Computed values

PtY2Zn in P4/mmm
functional: PBEsol
wavenumber of the lowest-lying optical phonon at the Brillouin zone centre (negative if imaginary): 85.79 1/cm

Co2Pd2Ni3 in R3m
functional: BEEF-vdW
magnetic moment per atom: 0.84 μ_B/atom

VW3O8 in Immm
functional: LDA
density of states N(E) averaged over approximately E_F ± 0.4 eV: 0.402 states/eV per atom
electron spin polarization in an energy window around E_F: 2.89 %
maximum spin magnetic moment on a single atom: 0.719 μ_B

AgAu3Nb6 in Amm2
functional: vdW-DF2
remark: doubtful: it includes the strain energy of another functional's geometry
ΔE_f: 0.03 eV per atom

As2Nb3 in P4/m
functional: r²SCAN
mean atomic volume: 17.2 A^3/atom

V6MoFe in P4/mmm
functional: PET-OMat-S (machine-learned potential)
bulk modulus: 198 GPa

C20H16Cl4Cu4As4 in P-1
functional: rVV10
ΔE_f: -0.04 eV per atom

MnCo2Ga3 in P4/mmm, at 8 GPa
functional: PET-OMat-S (machine-learned potential)
mean atomic volume: 11.9 A^3/atom

BInLi2S4 in I-4
functional: PBEsol
remark: doubtful
m_h* (harmonic average over directions): 0.719 m0

cubic perovskite NaNbO3, pressure: 8 GPa
functional: PET-OMat-S+D3(BJ) (machine-learned potential)
wavenumber of the lowest-lying optical phonon at the Brillouin zone centre (negative if imaginary): -143.3 1/cm

La3Y3P2As4 in C2, +3% uniaxial strain along [010]
functional: HSE06
calculated electronic band gap: 0.00 eV

Cl2I2K2Mg in I4/mmm, pressure: 1.5 GPa
functional: HSE06
calculated smallest direct gap: 4.879 eV
VRH shear modulus G: 11.60 GPa
isotropic Young's modulus in the Voigt–Reuss–Hill (VRH) scheme: 30.29 GPa
elastic stiffness constant C11: 49.24 GPa
elastic stiffness constant C12: 20.57 GPa
elastic stiffness constant C13: 13.27 GPa